Computed values

one O2 molecule on free-standing pristine hexagonal bilayer SiO2, at the transition state for passing through | r2SCAN+rVV10 | in-plane dilation Δr of the opening, as the mean displacement of the closest atoms away from the guest: 0.03 angstrom | maximum displacement of the membrane atoms: 0.07 angstrom | E_def(sheet): 0.04 eV | magnetic moment from the integrated net spin density: 2 μB